Computed values

hydroxylated (0001) surface of α-Al2O3 with a bridging OH density of 15.3 nm⁻², Al atom (bonded to 3 F, and to O of the surface) of intact adsorbed AlF3, adsorption density 0.73 nm⁻²
functional: r2SCAN on r2SCAN+rVV10 geometries
Al Bader charge (ground state): 2.51 e
Q_Bader of Al (final state, incl. core-hole charge): 3.06 e
Bader electron gain ΔN of the adsorbate in response to core ionization (overestimates the transferred charge): 0.19

bare AlN(10-10), surface Al atom (bonded to 3 N, and to N of the adsorbate; level with the adsorbate-free surface's top heavy atom) beside intact adsorbed pyridine, coverage 1.08 per nm²
functional: r2SCAN on r2SCAN+rVV10 geometries
Al Bader charge (ground state): 2.40 e
Q_Bader of Al (final state, incl. core-hole charge): 2.69 e

sinoite (disilicon dinitride oxide), Va(O)–Al(Si), charge -1, atom: Al with 3 N at 1.85 to 1.87 Å, part of the defect
functional: r2SCAN
remark: the vacancy's electrons may be shared out unevenly
net Bader charge on Al in the ground state: 2.30 e

pristine aluminum (111) substrate, surface Al atom (bonded to 8 Al, and to 2 O of the adsorbate; 0.2 Å above the adsorbate-free surface's top heavy atom) beside reacted O2 (split into 2 × O (on Al)), adsorption density 0.91 nm⁻²
functional: r2SCAN on r2SCAN+rVV10 geometries
remark: other products may be lower
Al Bader charge (ground state): 1.35 e
Q_Bader of Al (final state, incl. core-hole charge): 0.51 e

one Al atom on free-standing monolayer 1T-TiS2 with one S vacancy in the upper face, where it lands from above
functional: r2SCAN+rVV10
Bader charge of Al: 1.20 e
site-projected moment of Al (Hirshfeld scheme): 0.00 Bohr magnetons
total spin moment of the cell: 2.98 Bohr magnetons
shortest Al-S distance: 2.29 Å
shortest Al-Ti distance: 2.75 Å

beta-gallium oxide (space group C2/m), Ga(i)–Al(Ga), charge +3, on the Ga site with 4 O at 1.84 to 1.87 Å, atom: Al with 6 O at 1.79 to 2.14 Å and 1 Ga at 2.49 Å, part of the defect
functional: r2SCAN
net Bader charge on Al in the ground state: 2.51 e

lone aluminum atom on a free-standing one-layer h-BN membrane with a 21.8° pentagon/heptagon tilt grain boundary of the N-N bonded type, adsorbed from below
functional: r2SCAN+rVV10
Bader charge of Al: 0.48 e
site-projected moment of Al (Hirshfeld scheme): 0.48 Bohr magnetons
total spin moment of the cell: 1 Bohr magnetons
shortest Al-N distance: 2.20 Å
shortest Al-B distance: 2.44 Å

m-zirconia, N(O)–Al(Zr), charge +2, on the O site with 3 Zr at 2.05 to 2.16 Å, atom: Al with 4 O at 1.82 to 1.91 Å and 1 N at 1.90 Å, part of the defect
functional: r2SCAN
net Bader charge on Al in the ground state: 2.48 e

rhodium (space group Fm-3m), cleavage along a (111) plane doped with Al at Rh sites, Γ_Al = 4.0 nm⁻² (1 per 4 primitive 2D cells), cell charge q = 0, cleavage between atomic planes spaced by 2.19 Å, pre-cleavage state with Al in the host
functional: r2SCAN
Bader charge on Al: 2.06 e
minimum Al-Rh distance: 2.683 Å
out-of-plane expansion at the sheet: 0.02 Å

amorphous SiO2 with 4.1 Si-CH3 groups/nm², Al atom (in C4H10Al; bonded to 2 C, and to O of the surface) of reacted AlEt3 (split into C4H10Al (on O) and C2H5 (on Si)), adsorption density 0.69 nm⁻²
functional: r2SCAN on r2SCAN+rVV10 geometries
remark: one small patch, and a learned potential made the glass; other products may be lower
Al Bader charge (ground state): 2.29 e
Q_Bader of Al (final state, incl. core-hole charge): 2.39 e
Bader electron gain ΔN of the adsorbate in response to core ionization (overestimates the transferred charge): 0.21

an extra Al atom in amorphous Zr41Si11N48, relaxed from the largest voids, mean over sites
functional: r2SCAN
remark: a learned potential made the glass
Bader effective charge of Al at the easiest hop's saddle, positive for electron loss: 1.67 e
Bader volume of Al at the transition state of the easiest hop: 9.3 Å³
local magnetic moment of Al at the transition state of the lowest-barrier jump: 0.0 Bohr magnetons
nearest-neighbor distance of Al at the saddle point of the lowest-barrier hop: 1.92 Å

one Al atom on a substrate-free 1H-MoTe2 single layer with an isolated Te vacancy in the upper atomic plane of Te, at its adsorption site for approach from above
functional: r2SCAN+rVV10
Bader charge of Al: 1.26 e
site-projected moment of Al (Hirshfeld scheme): 0.06 Bohr magnetons
total spin moment of the cell: 1 Bohr magnetons
shortest Al-Mo distance: 2.50 Å